Calculated properties

[r2SCANh] triclinic Ca7MgZn8O16 (P1): ΔHf = -2.4 eV per atom
[r2SCAN] hexagonal Eu3F7 (P6_3/m): ΔHf = -4.2 eV per atom
[r2SCAN] tetragonal Ni2IrPt (P4/mmm): ΔHf = 0.0 eV per atom
[r2SCAN] hexagonal Ta4GeC3 (P6_3/mmc): ΔHf = -0.6 eV per atom
[r2SCAN+rVV10] orthorhombic Ba2Ac2GeS3 (Pmma): ΔHf = -2.0 eV per atom
[vdW-DF-cx] monoclinic V2Mo3Te10 (C2/m): ΔHf = -0.3 eV per atom
[r2SCAN] MoSi2-type TaNi2: ΔHf = -0.3 eV per atom
[r2SCAN] monoclinic TiSi5O12 (C2): ΔHf = -3.0 eV per atom